Computed values

PET-OMat-S (machine-learned potential) run on Al2AgCo in P4/mmm, tetragonal, -3.6% biaxial strain in the (001) plane finished: lowest ω_opt(Γ) (< 0 if imaginary) = 74.34 cm⁻¹
LDA run on InAl3As4 in P-43m, cubic, on the lattice of InGa3As4 finished: lowest ω_opt(Γ) (< 0 if imaginary) = 68.95 cm⁻¹
r2SCAN run on GaIn2BiO6 in R3, rhombohedral finished: lowest ω_opt(Γ) (< 0 if imaginary) = 107.3 cm⁻¹
PBE run on cubic Laves phase Rh2Ca, at 7.5 GPa finished: lowest ω_opt(Γ) (< 0 if imaginary) = 90.26 cm⁻¹
PET-OMat-S (machine-learned potential) run on PbMgSeTe in R3m finished: lowest ω_opt(Γ) (< 0 if imaginary) = 58.11 cm⁻¹
WC run on MoOS in P4/nmm, tetragonal finished: lowest ω_opt(Γ) (< 0 if imaginary) = 104.8 cm⁻¹
SevenNet-0+D3(BJ) (machine-learned potential) run on Ge4N4SO in Cm, monoclinic finished: lowest ω_opt(Γ) (< 0 if imaginary) = 96.21 cm⁻¹
r2SCAN run on ZnCdS2 in P3m1, trigonal finished: lowest ω_opt(Γ) (< 0 if imaginary) = 53.03 cm⁻¹
LDA run on 2H-WSe2 in P6_3/mmc, hexagonal finished: lowest ω_opt(Γ) (< 0 if imaginary) = 25.42 cm⁻¹
LDA run on Pb2SeTe in P4mm, tetragonal, -1% uniaxial strain along [001] finished: lowest ω_opt(Γ) (< 0 if imaginary) = -31.49 cm⁻¹
MACE-MPA-0+D3(BJ) (machine-learned potential) run on B3N2P in Amm2, orthorhombic finished: lowest ω_opt(Γ) (< 0 if imaginary) = -302.7 cm⁻¹
LDA run on AlInN2 in P3m1, trigonal, -1% biaxial strain in the (0001) plane finished: lowest ω_opt(Γ) (< 0 if imaginary) = 143.9 cm⁻¹
PBEsol run on AlGa2NAs2 in I-4m2, tetragonal finished: lowest ω_opt(Γ) (< 0 if imaginary) = 70.91 cm⁻¹
MACE-MPA-0 (machine-learned potential) run on NbYO4 in I-4m2, tetragonal finished: lowest ω_opt(Γ) (< 0 if imaginary) = -166.3 cm⁻¹
vdW-DF-C09 run on AlN in F-43m, +2% biaxial strain in the (111) plane finished: lowest ω_opt(Γ) (< 0 if imaginary) = 614.9 cm⁻¹
LDA run on HfSnO4 in F-43m, cubic finished: lowest ω_opt(Γ) (< 0 if imaginary) = 15.33 cm⁻¹, mean electronic dielectric constant ε_∞ = 2.313, polarization-averaged long-wavelength refractive index = 1.521, signed birefringence (n_ε − n_ω) = 0.000
MACE-MPA-0 (machine-learned potential) run on Sn2NiCu2Ag3 in Pmm2, orthorhombic finished: lowest ω_opt(Γ) (< 0 if imaginary) = 23.99 cm⁻¹
CHGNet 0.3.0 (machine-learned potential) run on Mo2Se2TeS, 2D form, +3% biaxial strain in its plane finished: lowest ω_opt(Γ) (< 0 if imaginary) = 43.85 cm⁻¹
PET-OMAD-S (machine-learned potential) run on delafossite LaCuO2 in R-3m finished: lowest ω_opt(Γ) (< 0 if imaginary) = 101.0 cm⁻¹
PBEsol run on GaYN2 in P3m1, trigonal finished: lowest ω_opt(Γ) (< 0 if imaginary) = 119.1 cm⁻¹
MACE-MPA-0 (machine-learned potential) run on LiSbTe2 in P-3m1, trigonal, -1% uniaxial strain along [0001] finished: lowest ω_opt(Γ) (< 0 if imaginary) = 65.95 cm⁻¹
GFN1-xTB (tight binding) run on hexagonal-diamond Ge, +3.6% biaxial strain in the (0001) plane finished: lowest ω_opt(Γ) (< 0 if imaginary) = 52.39 cm⁻¹
PBE run on Al3Ag in P4/mmm, tetragonal, -3% biaxial strain in the (001) plane finished: lowest ω_opt(Γ) (< 0 if imaginary) = 70.75 cm⁻¹
EAM (force field) run on NiPtCoAl in Pmm2, orthorhombic finished: lowest ω_opt(Γ) (< 0 if imaginary) = 102.5 cm⁻¹